Computed values

With HSEsol, we obtain for HfAl7Ag8Te16 in I-4, no. 82 a total magnetic moment per atom of 0.0 Bohr magnetons per atom.